Computed values

Q: What does DFT (r2SCAN) give for the (0001) surface plane of Co2AlGe2 [P-3m1, trigonal] (spin-unpolarized)?
A: The E_surf is 1.10 J/m2.

Task: estimate the DFT (r2SCAN) result for the (12-31) surface plane of Ti3Se3S [P63/m, hexagonal].
Answer: E_surf 0.77 J/m2

Q: What does DFT (r2SCAN) give for the (011) surface plane of Ag6Mo10O33 [P-1, triclinic]?
A: The E_surf is 0.25 J/m2.

Task: estimate the DFT (r2SCAN) result for the (001) surface plane of RbCaAs [P4/nmm, tetragonal].
Answer: E_surf 0.20 J/m2

Q: What does DFT (r2SCAN) give for the (001) surface of Lu5Te7 [C2/m]?
A: The E_surf is 0.36 J/m2.

Q: What does DFT (PBEsol) give for the (013) surface plane of TaW3B4 [Pmm2, orthorhombic]?
A: The E_surf is 3.05 J/m2.

Task: estimate the DFT (r2SCAN) result for the (100) surface plane of Sm3InC [Pm-3m, cubic].
Answer: E_surf 1.04 J/m2

Task: estimate the DFT (r2SCAN) result for the (10-10) surface plane of Li4PdSn [P3m1, trigonal].
Answer: E_surf 0.57 J/m2

Q: What does DFT (r2SCAN) give for the (100) surface plane of Ta3Ga2 [P4/mbm, tetragonal]?
A: The E_surf is 2.61 J/m2.

Q: What does DFT (r2SCAN) give for the (103) surface plane of Au5InSi [P4/mmm, tetragonal]?
A: The E_surf is 0.69 J/m2.

Task: estimate the r2SCAN+rVV10 result for the (110) surface plane of NaSn4Se5 [I4/m, tetragonal] (remark: perhaps lowered by a distortion).
Answer: E_surf 0.38 J/m2

Q: What does DFT (r2SCAN) give for the (0001) surface plane of SrAl2Sb2O7 [R32, rhombohedral]?
A: The E_surf is 0.75 J/m2.

Q: What does DFT (r2SCAN) give for the (010) surface of Ba2WO3F4 [Cc]?
A: The E_surf is 0.49 J/m2.

Task: estimate the r2SCAN+rVV10 result for the (111) surface plane of In2Ir2O7 [Fd-3m, cubic].
Answer: E_surf 1.63 J/m2

Task: estimate the r2SCAN+rVV10 result for the (210) surface plane of La3MgN [Pm-3m, cubic].
Answer: E_surf 1.04 J/m2

Q: What does DFT (PBEsol) give for the (10-12) surface plane of Zr2Ni3Si [P63/mmc, hexagonal] (spin-unpolarized)?
A: The E_surf is 2.21 J/m2.

Task: estimate the DFT (r2SCAN) result for the (01-15) surface plane of Ti5Al2C3 MAX phase.
Answer: E_surf 2.24 J/m2

Task: estimate the DFT (r2SCAN) result for the (102) surface plane of SrCu2Si2 [I4/mmm, tetragonal].
Answer: E_surf 1.07 J/m2

Q: What does DFT (r2SCAN) give for the (01-11) surface of alpha-Ta2C [P-3m1]?
A: The E_surf is 2.68 J/m2.

Q: What does DFT (r2SCAN) give for the (212) surface of LuBiO4 [P4/nbm]?
A: The E_surf is 1.13 J/m2.

Q: What does DFT (r2SCAN) give for the (100) surface plane of Zn12Ge5O20(CO4) [P1, triclinic]?
A: The E_surf is 1.05 J/m2.

Q: What does DFT (r2SCAN) give for the (111) surface plane of ScTi3N [Pm-3m, cubic]?
A: The E_surf is 1.72 J/m2.

Task: estimate the DFT (r2SCAN) result for the (131) surface plane of SrLaAl3O7 [Cmm2, orthorhombic].
Answer: E_surf 1.48 J/m2

Task: estimate the r2SCAN+U result for the (011) surface plane of K3MnO3 [P21/c, monoclinic].
Answer: E_surf 0.50 J/m2

Task: estimate the DFT (r2SCAN) result for the (101) surface plane of NaErF4 [I41/amd, tetragonal].
Answer: E_surf 0.56 J/m2

Q: What does DFT (r2SCAN) give for the (100) surface plane of Ti7PtAl24 [P4/mmm, tetragonal]?
A: The E_surf is 1.80 J/m2.

Task: estimate the DFT (r2SCAN) result for the (110) surface plane of K3BN2 [P21/c, monoclinic].
Answer: E_surf 0.34 J/m2

Task: estimate the DFT (r2SCAN) result for the (10-2) surface plane of Rb3InO3 [P21/c, monoclinic].
Answer: E_surf 0.37 J/m2

Q: What does r2SCAN+rVV10 give for the (10-1) surface of WIn3Al8Sb12 [P1]?
A: The E_surf is 0.70 J/m2.

Q: What does DFT (r2SCAN) give for the (110) surface plane of AgPd5Se8 [F-43m, cubic]?
A: The E_surf is 0.55 J/m2.

Task: estimate the DFT (r2SCAN) result for the (212) surface plane of TiNiIr2 [P4/mmm, tetragonal] (spin-unpolarized).
Answer: E_surf 2.85 J/m2

Q: What does DFT (r2SCAN) give for the (21-31) surface plane of Cu4BiP10 [R3m, rhombohedral] (remark: perhaps lowered by a distortion)?
A: The E_surf is 0.65 J/m2.